First-principles data

Compound, Symmetry, System, Theory, Remark, Electron affinity [eV]
CsLiHgF6, P312, "(11-20) surface, 10.9 Å film", MS-PBEl, "doubtful: the cells may differ in a second way, such as a distortion that only some of them made, so their differences needn't come from the stated change", 7.33
Hf₂Zr₂SnS₁₀, "C2/m, #12", "two-dimensional (2D) nanosheet, 1-layer", HISS, -, 5.35
Ca₃HfZr₂N₆(100) surface, "C2/m, #12", d_slab = 14.1 Å, vdW-DF3-opt2, -, 3.08
LaRuSbO₆(112̄0) surface, "P312, #149", d_slab = 10.5 Å, N12, -, 4.64
Tl2ReCl2Br4, C2/m, "(001) surface, 11.8 Å film", DFT (PBEsol), not the ground state, 4.97
MgCd₂STe₂(112̄0) surface, "P3m1, #156", d_slab = 8.8 Å, hybrid DFT (HSE06), -, 3.66
Sn₃GeSSe₇, "Cm, #8", "two-dimensional (2D) nanosheet, 1-layer", PBEsol+D3(BJ), doubtful, 5.22
GeSb2Te4, -, sheet, DFT (LDA), doubtful, 5.08
Al₂TeSe₄(100) surface, "I4/m, #87", d_slab = 11.2 Å, DFT (LDA), -, 4.98
scandium(III) sulfide(101̄0) surface, "R3̄c, #167", d_slab = 5.5 Å, HISS, -, 4.52
titanium(III) oxide, -, "(112̄0)-oriented film, roughly 8 angstroms thick", hybrid DFT (HSE06), doubtful, 3.49
Ga₃BN₂P₂(112̄0) surface, "P3m1, #156", d_slab = 6.7 Å, DFT (PBEsol), -, 4.11
RbAlO2, I-42d, "(110) surface, 15.8 Å film", hybrid DFT (HSE06), -, 1.17
ScInAl₂N₄(112̄0) surface, "P3m1, #156", d_slab = 5.0 Å, DFT (r2SCAN), -, 3.40
Pb4SnS4Se, Cm, "(010) surface, 6.3 Å film", hybrid DFT (HSE06), -, 3.63
FrNa₂SbS₄(100) surface, "I4̄2m, #121", d_slab = 7.3 Å, r²SCAN+rVV10, -, 3.39